Formula & Symmetry & System & Method & Remark & Result \\
\hline
CuAl7 & P4/mmm & Au substituting for Cu, 1 in 4 & SOGGA11 & doubtful & electronic DOS in a window of about ±0.4 eV centered on the Fermi energy 0.350 states/eV per atom \\
CaRuO$_{4}$ & I4$_{1}$ & neutral Cu$_{\mathrm{i}}$ defect, supercell size: 24 atoms & r²SCAN+rVV10 & - & total spin moment m$_{s}$ of the cell 1 μ_B; largest local magnetic moment (spin contribution) 0.891 μ_B \\
MoRh$_{4}$ & I4/m & - & r²SCAN-L & - & electronic DOS in a window of about ±0.2 eV centered on the Fermi energy 1.196 states/eV per atom \\
CoPt$_{8}$ & I4/mmm & - & DFT (r2SCAN) & - & lattice parameter along the a axis 8.307 Å; lattice parameter c 3.898 Å; theoretical density 20.00 g/cm^3; ⟨d$_{NN}$⟩ 2.717 Å; minimum nearest-neighbour distance 2.699 Å \\
Hf$_{5}$In$_{3}$ & P4/mmm & - & DFT-PBEsol & - & E$_{form}$ -0.21 eV/atom \\
TaNbCu3Al3 & P4mm, no. 99 & Co_Cu center (next to 2 Al, 6 Cu, 2 Nb and 2 Ta), 1 out of 12 & PET-OMat-S (machine-learned potential) & - & substitution energy E$_{sub}$ -0.32 eV \\
(10$\bar{1}$0)-oriented Nb$_{2}$Cu$_{3}$Al surface & P6$_{3}$/mmc & 4.3 Å thick layer & DFT (r2SCAN) & - & E$_{vac}$ − E$_{F}$ 3.88 eV \\
FeBi$_{2}$O$_{6}$ & P4$_{2}$/mnm & - & PBEsol+DMFT & - & largest persistent d-electron local moment in the paramagnet 2.855 μ_B; largest unscreened (instantaneous) d-shell local moment 3.150 μ_B \\
Ga5Al3P6As2 & Cm & Pb substituting for Al (next to 3 As and 1 P), 1 in 6 & DFT (r2SCAN) & - & lattice parameter along the a axis 13.00 Å; cell length b 3.925 Å; lattice parameter c 13.67 Å; average distance from the dopant site to its 4 nearest neighbors 2.719 Å; relative change in volume per atom 2.552 % \\
InGa$_{6}$P$_{3}$As$_{4}$ & P1 & neutral P$_{\mathrm{As}}$ defect (site 4 of 4), supercell size: 28 atoms & DFT (r2SCAN) & - & mean outward relaxation of the nearest neighbours around the defect -0.061 Å; maximum host-atom displacement 0.064 Å \\
ZrReSe$_{4}$ & - & In$_{\mathrm{Re}}$ defect in a sheet, substituted fraction x = 1/6 & hybrid DFT (HSE06) & - & electronic DOS in a window of about ±0.4 eV centered on the Fermi energy 0.281 states/eV per atom \\
Ta$_{2}$Co & I4/mcm & Pd$_{\mathrm{Co}}$ defect, substituted fraction x = 1/8 & hybrid DFT (HSE06) & - & substitution energy E$_{sub}$ -0.38 eV \\